DFT results

With LAK on r2SCAN geometries, we obtain for an O atom (neighbours Ga at 1.83 Å (which has 4 O), Ga at 1.84 Å (3 O), In at 2.15 Å (5 O); 2.96 Å from the defect) at an O vacancy holding one H (charge 0; as H on metal; the missing O was bonded to 1 In and 2 Ga; nearest metals Ga at 1.7 Å, Ga at 1.9 Å, In at 2.4 Å, Ga at 3.4 Å and Zn at 3.5 Å) in amorphous oxide with a metal composition of In:Ga:Zn = 1:4:1 (remark: not checked against measurements; a learned potential made the glass; it may ionize in a larger cell; this form is never the stable one in HSE06) a one-third of the trace of the ¹⁷O hyperfine tensor of -68.4 MHz, a smallest-magnitude ¹⁷O A-tensor principal component of -59.6 MHz, an intermediate-magnitude ¹⁷O A-tensor principal component of -60.1 MHz and a principal ¹⁷O HFCC (largest in magnitude) of -85.6 MHz. With HSE06 on r2SCAN geometries, we obtain for an O atom (neighbours Ga at 1.82 Å (which has 4 O), In at 2.11 Å (5 O), In at 2.12 Å (4 O); 2.46 Å from the defect) at an O vacancy with one H 3.0 Å away (charge 0; as H on metal; the missing O was bonded to 1 In, 1 Ga and 1 Zn; the metals nearest to the vacant site are Zn at 1.7 Å, In at 2.1 Å, Ga at 2.5 Å, Zn at 3.2 Å and Zn at 3.5 Å) in a-InGaZnO4 obtained at a quenching rate of 270 K ps⁻¹ (remark: not checked against measurements; a learned potential made the glass; this form is never the stable one in HSE06) a one-third of the trace of the ¹⁷O hyperfine tensor of -40.9 MHz, a smallest-magnitude ¹⁷O A-tensor principal component of -30.2 MHz, an intermediate-magnitude ¹⁷O A-tensor principal component of -30.4 MHz and a principal ¹⁷O HFCC (largest in magnitude) of -62.1 MHz.